Zn3BeO4 (Pmn21), Li on Zn's site, site 2a at 0 0.15 0 | r2SCAN with HSE06 band edges (remark: further charges may be stable) | zero phonon line (electron capture at charge 0) 2.82 eV | relaxation energy (electron capture at charge 0) 0.80 eV | mean phonon energy (electron capture at charge 0) 64 meV | lower bound on the Huang Rhys factor (electron capture at charge 0) 12.6 | classical barrier to nonradiative capture (electron capture at charge 0) 1.27 eV | emission peak if radiative (electron capture at charge 0) 2.01 eV